{"compound": "AlH(CH3)2 adsorbed on Al-terminated RuAl(100) precovered with 1.9 dmbd per nm²", "system": "1.61 nm² cell, dmbd: 2,3-dimethylbutadiene", "method": "rev-vdW-DF2", "shortest bond from adsorbate Al to surface Al [Å]": 2.59, "shortest bond from adsorbate Al to surface Ru [Å]": 2.68, "shortest bond from adsorbate C to surface Al [Å]": 2.34, "shortest bond from adsorbate H to surface Al [Å]": 1.76, "longest Al-C bond length within the adsorbate [Å]": 2.07, "Al-H bond length within the adsorbate [Å]": 1.72}